{"formula": "orthorhombic K2MnO4", "sg": "Pnma, no. 62", "xc": "r2SCAN+U", "remark": "the magnetic order is undecided", "net magnetic moment μ [μB per atom]": 0.14}
{"formula": "NiSn(BO3)2", "sg": "R-3", "xc": "r2SCAN+U", "D_calc [g/cm³]": 5.17, "energy relative to competing phases [meV per atom]": -30}
{"formula": "tetragonal CuGaMg2S4", "sg": "I-42m, no. 121", "xc": "B3LYP", "volume [Å³/atom]": 21.5}
{"formula": "monoclinic C2CoN2S2 (001)", "sg": "C2/m, no. 12", "xc": "r2SCAN", "ionization energy [eV]": 5.90}
{"formula": "tetragonal Bi2CdSr", "sg": "I4/mmm, no. 139", "xc": "G0W0 from r2SCAN", "quasiparticle band narrowing at the Fermi energy (G₀W₀ on top of r²SCAN) [%]": -4, "occupied band width W_occ (G0W0 starting from r²SCAN) [eV]": 5.32, "quasiparticle residue Z_F at the Fermi surface in G₀W₀ starting from r2SCAN": 0.715}
{"formula": "α-O7V2Zn2", "sg": "C2/c, no. 15", "xc": "HSE06", "high-frequency dielectric constant ε_∞": 3.68, "lowest zone-center optical phonon frequency [cm⁻¹]": 78, "highest zone-centre vibrational frequency including the LO shift [cm⁻¹]": 1041}
{"formula": "Cu2ZnSnS4", "sg": "I-4", "xc": "r2SCAN", "r2SCAN Boltzmann-transport lattice thermal conductivity κ_l along the best-conducting direction at 300 K [W/(m K)]": 9.62}
{"formula": "tetragonal AgGeInSe4", "sg": "I-4, no. 82", "xc": "TASK", "calculated direct–fundamental bandgap difference (TASK) [eV]": 0.00}
{"formula": "trigonal AlGeP", "sg": "P3m1, no. 156", "xc": "DD-RSH-CAM with spin-orbit coupling", "calculated bandgap [eV]": 1.21}
{"formula": "orthorhombic Au5Cu6Si", "sg": "Immm, no. 71", "xc": "r2SCAN", "E_f [eV/atom]": -0.02}
{"formula": "orthorhombic InSbSe (001)", "sg": "Pnma, no. 62", "xc": "r2SCAN+rVV10", "ionization energy [eV]": 5.33}
{"formula": "monoclinic Ag2MnNiO4", "sg": "P2/m, no. 10", "xc": "r2SCAN+U, with PBEsol+U's ε∞", "total (electronic + ionic) dielectric constant": 14.3}